First-principles data

| Formula | Space group | Method | Remark | Formation energy [eV per atom] |
|---|---|---|---|---|
| ThOHCl | No. 166 | LDA | doubtful: it includes the strain energy of another functional's geometry | -2.6 |
| Ti₃Zn₂Ga | No. 123 | SevenNet-l3i5 (machine-learned potential) | - | -0.3 |
| Ti₅Cu₃ | No. 229 | MACE-MPA-0 (machine-learned potential) | - | 0.0 |
| Ba₂Sr₆Au | No. 225 | PBEsol | - | -0.2 |
| PtNb2S6 | C2/m | r2SCAN+D3(BJ) | - | -1.0 |
| Nb₂Mn₃Ge | No. 166 | r2SCAN | doubtful | -0.2 |
| AsSeCl | No. 156 | PET-OMAD-S+D3(BJ) (machine-learned potential) | - | -0.4 |
| Zn₂Sn₂GeO₈ | No. 12 | MACE-MPA-0 (machine-learned potential) | - | -1.6 |